We ran r2SCAN meta-GGA on the point defect Pᵢ in tetragonal barium niobium oxide BaNb₇O₉ (space group P4/mmm) and found that its binding energy (BE) of one additional P atom is -2.15 eV, its relaxation volume of one P interstitial is 19.1 Å3 and its difference in total cell magnetic moment (with minus without one interstitial P atom) is 0.44 μB.
When the point defect Pᵢ in rhombohedral scandium hafnium nitride ScHf₄N₅ (space group R3̄m) is calculated with r2SCAN meta-GGA (remark: with one N atom pushed out of its site), the binding energy (BE) of one additional P atom is -5.69 eV and the relaxation volume of one P interstitial is 21.4 Å3.
We ran r²SCAN+U on interstitial P in Ba6La2Fe4O15 (space group Cc) (remark: with the framework broken) and found that its binding energy (BE) of one additional P atom is -1.51 eV.
We ran r2SCAN meta-GGA on the point defect Pᵢ in orthorhombic strontium zinc oxide SrZnO₂ (space group Pnma) and found that its binding energy (BE) of one additional P atom is -2.57 eV, its relaxation volume of one P interstitial is 22.4 Å3 and its difference in total cell magnetic moment (with minus without one interstitial P atom) is 1 μB.
When the point defect Pᵢ in tetragonal FeThAsN (space group P4/nmm) is calculated with r2SCAN meta-GGA, the binding energy (BE) of one additional P atom is -1.96 eV, the relaxation volume of one P interstitial is 18.9 Å3 and the difference in total cell magnetic moment (with minus without one interstitial P atom) is 1 μB.
When the point defect Pᵢ in orthorhombic hafnium zirconium nickel silicide Hf₂ZrNi₄Si₄ (space group Immm) is calculated with DFT (PBEsol), the binding energy (BE) of one additional P atom is -1.74 eV, the relaxation volume of one P interstitial is 17.6 Å3 and the difference in total cell magnetic moment (with minus without one interstitial P atom) is 0.00 μB.
When the point defect Pᵢ in D03 W₃Ta is calculated with r2SCAN meta-GGA, the binding energy (BE) of one additional P atom is -4.15 eV, the relaxation volume of one P interstitial is 20.6 Å3 and the difference in total cell magnetic moment (with minus without one interstitial P atom) is 0.00 μB.
When the point defect Pᵢ in tetragonal titanium niobium germanide Ti₂NbGe₂ (space group P4/mbm) is calculated with r2SCAN meta-GGA, the binding energy (BE) of one additional P atom is 0.57 eV, the relaxation volume of one P interstitial is 15.4 Å3 and the difference in total cell magnetic moment (with minus without one interstitial P atom) is 0.00 μB.
When interstitial P in Cr5N6 (space group P63/mcm) is calculated with r2SCAN meta-GGA, the binding energy (BE) of one additional P atom is -1.28 eV, the relaxation volume of one P interstitial is 15.3 Å3 and the difference in total cell magnetic moment (with minus without one interstitial P atom) is 1 μB.
When interstitial P in ScPd15Cu4 (space group P4/mmm) is calculated with r2SCAN meta-GGA, the binding energy (BE) of one additional P atom is 0.72 eV, the relaxation volume of one P interstitial is 21.5 Å3 and the difference in total cell magnetic moment (with minus without one interstitial P atom) is 0.00 μB.
When the point defect Pᵢ in triclinic hafnium nitride Hf₁₁N₁₂ (space group P1̄) is calculated with r2SCAN meta-GGA, the binding energy (BE) of one additional P atom is -3.62 eV, the relaxation volume of one P interstitial is 10.7 Å3 and the difference in total cell magnetic moment (with minus without one interstitial P atom) is 0.00 μB.
When the point defect Pᵢ in orthorhombic yttrium zinc silicide Y₄ZnSi₃ (space group Pmm2) is calculated with r2SCAN meta-GGA, the binding energy (BE) of one additional P atom is 0.63 eV, the relaxation volume of one P interstitial is 15.3 Å3 and the difference in total cell magnetic moment (with minus without one interstitial P atom) is 0.12 μB.
When interstitial P in Gd3AlO6 (space group Cmc21) is calculated with r2SCAN meta-GGA, the binding energy (BE) of one additional P atom is -4.92 eV, the relaxation volume of one P interstitial is 21.4 Å3 and the difference in total cell magnetic moment (with minus without one interstitial P atom) is -1 μB.
We ran r2SCAN meta-GGA on the point defect Pᵢ in hexagonal intermetallic CoGa₂Al₆ (space group P6̄2m) (remark: with the framework broken) and found that its binding energy (BE) of one additional P atom is 0.38 eV.
When the point defect Pᵢ in cubic zirconium aluminum carbide Zr₃Al₃C (space group Fd3̄m) is calculated with r2SCAN meta-GGA (remark: with one C atom pushed out of its site, with the framework broken), the binding energy (BE) of one additional P atom is 1.87 eV.
When the point defect Pᵢ in orthorhombic nickel boride Ni₄B₃ (space group Pnma) is calculated with r2SCAN meta-GGA (remark: with one B atom pushed out of its site, with the framework broken), the binding energy (BE) of one additional P atom is -2.33 eV.
We ran r2SCAN meta-GGA on the point defect Pᵢ in hexagonal Ti₃SiN₂ (space group P6₃/mmc) and found that its binding energy (BE) of one additional P atom is -2.06 eV, its relaxation volume of one P interstitial is 11.6 Å3 and its difference in total cell magnetic moment (with minus without one interstitial P atom) is 0.00 μB.